r²SCAN predicts that a zinc–zinc defect pair (ZnGa–ZnGa) in beta-gallium(III) oxide (remark: the host may rearrange around Zn_Ga–Zn_Ga(+1)) has a (1+/0) charge transition level above the VBM of -0.01 eV. r2SCAN+rVV10 with HSE06 band edges predicts that substitutional tin on the antimony site (SnSb) in Ca2AuSb (space group Fm-3m) has a (0/1−) charge transition level above the VBM of 0.00 eV and a (0/1−) charge transition level below the CBM of 0.36 eV. HSE gives a gold–phosphorus defect pair (AuSi–PSi) in diamond cubic silicon (remark: at or just beyond a band edge in HSE06) a (2+/1+) charge transition level above the VBM of -0.04 eV, a (2+/1+) charge transition level below the CBM of 1.18 eV, a (1−/2−) charge transition level above the VBM of 1.21 eV and a (1−/2−) charge transition level below the CBM of -0.07 eV. r2SCAN with HSE06 band edges gives a vacancy on the nitrogen sublattice (VN) in Cu3N (copper(I) nitride) (space group Pm-3m) a (1+/0) charge transition level above the VBM of 0.85 eV and a (1+/0) charge transition level below the CBM of 0.02 eV. DD-RSH-CAM predicts that Ta on Lu's site in M-type LuTaO4 (space group C2/c) has a (2+/1+) charge transition level above the VBM of 4.46 eV and a (2+/1+) charge transition level below the CBM of 2.48 eV. HSE predicts that a vacancy on the zinc sublattice (VZn) in 4H-zinc sulphide (on the 2b lattice site, (x, y, z) = (1/3, 2/3, 0.25)) (remark: further charges may be stable) has a (2+/0) charge transition level above the VBM of 0.64 eV, a (2+/0) charge transition level below the CBM of 2.77 eV, a (0/2−) charge transition level above the VBM of 0.99 eV and a (0/2−) charge transition level below the CBM of 2.42 eV. r2SCAN+rVV10 with HSE06 band edges predicts that substitutional nitrogen on the sulfur site (NS) in W2MoSe2S4 (space group P-6m2) (Wyckoff position 2h (1/3, 2/3, 0.41)) has a (0/1−) charge transition level above the VBM of 0.34 eV and a (0/1−) charge transition level below the CBM of 1.14 eV. HSE gives substitutional niobium on the tin site (NbSn) in ordered CdSnSb0.5P1.5 (space group C2) a (1+/0) charge transition level above the VBM of 0.32 eV and a (1+/0) charge transition level below the CBM of 0.48 eV. HSE gives F on O's site in K2ZrSi3O9 (space group P63/m) (site 12i at 0.02 0.76 0.62) a (1+/1−) charge transition level above the VBM of 5.21 eV and a (1+/1−) charge transition level below the CBM of 1.47 eV. DD-RSH-CAM predicts that an interstitial hydrogen atom (H_{i}) in Zr5Ti7O24 (space group Pc) has a (1+/0) charge transition level above the VBM of 4.32 eV and a (1+/0) charge transition level below the CBM of 1.46 eV. HSE gives a nitrogen–tantalum defect pair (NO–TaSn) in rutile stannic oxide a (1+/0) charge transition level above the VBM of 1.54 eV and a (1+/0) charge transition level below the CBM of 1.30 eV. HSE gives substitutional carbon on the oxygen site (CO) in α-quartz silicon dioxide (space group P3_221) a (2+/0) charge transition level above the VBM of 1.96 eV, a (2+/0) charge transition level below the CBM of 5.82 eV, a (0/1−) charge transition level above the VBM of 5.11 eV, a (0/1−) charge transition level below the CBM of 2.68 eV, a (1−/2−) charge transition level above the VBM of 5.67 eV and a (1−/2−) charge transition level below the CBM of 2.11 eV. r2SCAN with HSE06 band edges gives erbium on the potassium site (ErK) in K3ErSi3O8(OH)2 (space group Pnma) (4c position, (x, y, z) = (0.13, 0.25, 0.08)) (remark: further charges may be stable; 4f levels left out) a (2+/1+) charge transition level above the VBM of 5.25 eV, a (2+/1+) charge transition level below the CBM of 1.28 eV, a (1+/0) charge transition level above the VBM of 6.18 eV and a (1+/0) charge transition level below the CBM of 0.35 eV. HSE predicts that interstitial scandium (Sc_{i}) in xenotime-type scandium arsenate has a (3+/1+) charge transition level above the VBM of 3.21 eV, a (3+/1+) charge transition level below the CBM of 2.79 eV, a (1+/1−) charge transition level above the VBM of 4.40 eV and a (1+/1−) charge transition level below the CBM of 1.60 eV. r²SCAN gives Si on Y's site next to a vacancy of Y in cubic Y2O3 (space group Ia-3) (remark: Si_Y–v_Y(+2) can rearrange into a lower defect; the host may rearrange around Si_Y–v_Y(+2); a lower state of Si_Y–v_Y(+2) may be missing; the host may rearrange around Si_Y–v_Y(+1)) a (2+/1+) charge transition level above the VBM of -0.53 eV. r2SCAN with HSE06 band edges predicts that Sn on Ga's site in OsGa3 (space group P42/mnm) (site 8j at 0.35 0.35 0.27) (remark: further charges may be stable) has a (1+/1−) charge transition level above the VBM of 0.95 eV and a (1+/1−) charge transition level below the CBM of 0.20 eV. r2SCAN+rVV10 with HSE06 band edges predicts that F on S's site in 3R-MoSeS (space group R3m) has a (1+/0) charge transition level above the VBM of 0.78 eV, a (1+/0) charge transition level below the CBM of 0.59 eV, a (0/1−) charge transition level above the VBM of 1.28 eV and a (0/1−) charge transition level below the CBM of 0.09 eV. HSE predicts that substitutional chlorine on the tellurium site (ClTe) in α-germanium monotelluride (space group R3m) (remark: further charges may be stable) has a (1+/0) charge transition level above the VBM of 0.73 eV and a (1+/0) charge transition level below the CBM of 0.00 eV. HSE gives substitutional terbium on the sodium site (TbNa) in NaSmSe2 (space group R-3m) (remark: further charges may be stable; 4f levels left out) a (2+/1+) charge transition level above the VBM of 2.40 eV, a (2+/1+) charge transition level below the CBM of 0.14 eV, a (1+/0) charge transition level above the VBM of 2.50 eV and a (1+/0) charge transition level below the CBM of 0.04 eV. HSE gives indium on the barium site (InBa) in Ba3InSe4Br (space group I4/mcm) (Wyckoff site 8h, x = 0.15, y = 0.65, z = 0) a (1+/1−) charge transition level above the VBM of 1.05 eV and a (1+/1−) charge transition level below the CBM of 2.10 eV. PBE0 predicts that a vacancy of O next to a vacancy of Si in HfSiO4 (space group I41/amd) (remark: v_O–v_Si can rearrange into a lower defect) has a (2−/3−) charge transition level above the VBM of 6.52 eV. HSE predicts that substitutional carbon on the oxygen site (CO) in Na14Cd2O9 (space group P-3) (6g site at (0.04, 0.69, 0.66)) (remark: further charges may be stable) has a (4+/2+) charge transition level above the VBM of 1.48 eV, a (4+/2+) charge transition level below the CBM of 1.40 eV, a (2+/1+) charge transition level above the VBM of 2.18 eV, a (2+/1+) charge transition level below the CBM of 0.70 eV, a (1+/0) charge transition level above the VBM of 2.83 eV and a (1+/0) charge transition level below the CBM of 0.06 eV. r2SCAN with HSE06 band edges predicts that substitutional nitrogen on the sulfur site (NS) in AgZn3InS5 (space group P1) (Wyckoff site 1a, x = 0.86, y = 0.13, z = 0.4) has a (1+/0) charge transition level above the VBM of 0.12 eV, a (1+/0) charge transition level below the CBM of 2.29 eV, a (0/1−) charge transition level above the VBM of 0.17 eV and a (0/1−) charge transition level below the CBM of 2.24 eV. DD-RSH-CAM gives substitutional tin on the gallium site (SnGa) in MgGa2SiAs4 (space group I-42m) a (1+/0) charge transition level above the VBM of 1.70 eV and a (1+/0) charge transition level below the CBM of 0.01 eV. HSE predicts that substitutional nitrogen on the oxygen site (NO) in cubic perovskite barium tin oxide has a (1+/0) charge transition level above the VBM of 1.24 eV, a (1+/0) charge transition level below the CBM of 1.27 eV, a (0/1−) charge transition level above the VBM of 2.22 eV and a (0/1−) charge transition level below the CBM of 0.29 eV. r2SCAN with HSE06 band edges predicts that substitutional fluorine on the sulfur site (FS) in BaCu6Ge2S8 (space group Pbcm) (Wyckoff 4d, x = 0.42, y = 0.77, z = 0.25) has a (1+/1−) charge transition level above the VBM of 1.10 eV and a (1+/1−) charge transition level below the CBM of 0.99 eV. DD-RSH-CAM predicts that a vacancy on the magnesium sublattice (VMg) in YMgInS4 (space group Imma) (remark: further charges may be stable) has a (4+/2+) charge transition level above the VBM of 0.37 eV, a (4+/2+) charge transition level below the CBM of 1.85 eV, a (2+/0) charge transition level above the VBM of 0.97 eV, a (2+/0) charge transition level below the CBM of 1.24 eV, a (0/2−) charge transition level above the VBM of 1.72 eV and a (0/2−) charge transition level below the CBM of 0.50 eV. r2SCAN+rVV10 with HSE06 band edges predicts that Se on Ga's site in Ga2TeSe2 (space group I41md) (remark: further charges may be stable) has a (0/1−) charge transition level above the VBM of 0.95 eV, a (0/1−) charge transition level below the CBM of 1.57 eV, a (1−/2−) charge transition level above the VBM of 1.68 eV, a (1−/2−) charge transition level below the CBM of 0.84 eV, a (2−/3−) charge transition level above the VBM of 1.82 eV and a (2−/3−) charge transition level below the CBM of 0.70 eV. HSE predicts that Sr vacancy in SrSc2S4 (space group Pnma) has a (2+/0) charge transition level above the VBM of 0.24 eV, a (2+/0) charge transition level below the CBM of 2.09 eV, a (0/2−) charge transition level above the VBM of 0.60 eV and a (0/2−) charge transition level below the CBM of 1.73 eV. r2SCAN+rVV10 with HSE06 band edges gives selenium on the gallium site (SeGa) in BaGa2Se4 (space group Cccm) a (2−/3−) charge transition level above the VBM of 2.50 eV and a (2−/3−) charge transition level below the CBM of 0.32 eV. PBE0 predicts that an aluminum–gallium defect pair (AlZr–GaHf) in ordered Hf0.5Zr0.5O2 (space group Pc) (long-range-ordered alloy) (remark: the host may rearrange around Al_Zr–Ga_Hf(0)) has a (0/2−) charge transition level above the VBM of 1.77 eV. r2SCAN with HSE06 band edges predicts that aluminum on the germanium site (AlGe) in krieselite (Al2GeO4F2) (remark: further charges may be stable) has a (0/1−) charge transition level above the VBM of 2.29 eV and a (0/1−) charge transition level below the CBM of 4.18 eV.